Compound	Symmetry	Method	Result	expt.
wurtzite aluminum nitride	P63mc, No. 186	r²SCAN	electronic permittivity by r2SCAN 4.20	electronic permittivity = 4.6
PrNdF6	P321, No. 150	r²SCAN	electronic permittivity 2.71; lowest optical vibration at Γ -10 cm⁻¹; highest vibration at Γ, with the longitudinal shift 469 cm⁻¹	-
Y23Ir20	R-3m	r²SCAN	volume 21.1 Å³/atom	-
Mg3Ta4O12F2(0001) surface	P3, No. 143	r²SCAN	surface energy 1.32 J/m2	-
CuReO4	P21/c	r2SCAN+U	density 7.27 g/cm³; energy above competing phases 35 meV/atom	CuReO4 (phase not stated): density = 5.7 g/cm³
Mg31GeTe24S8	Cmm2, No. 35	HSEsol	volume 30.1 Å³/atom	-
Mg6Ge9N16	P1	r2SCANh	energy of formation -0.56 eV/atom	-
Mn2RhTe2	P-4m2, No. 115	r²SCAN	density 7.13 g/cm³; cohesive energy 3.73 eV/atom; states at Fermi level 0.304 per eV per atom	-
Tc3Ni	P63/mmc, No. 194	r²SCAN	net moment 0.00 μB/atom	-
calcium fluoride	Pnma, No. 62	r²SCAN	shear modulus 36 GPa; Young's modulus 95 GPa	CaF2 (Fm-3m): Young's modulus = 96 GPa; CaF2 (fluorite, Fm-3m): shear modulus = 44.4 GPa
Co2Sn3Te3(10-11) surface	R-3, No. 148	the study of adsorption in HSE06 (starting from r2SCAN+rVV10's structures)	adsorption energy of H by HSE06 -0.19 eV	-
Rh2In3As	Fmm2, No. 42	r²SCAN	density 9.21 g/cm³; cohesive energy 3.85 eV/atom; states at Fermi level 0.414 per eV per atom	-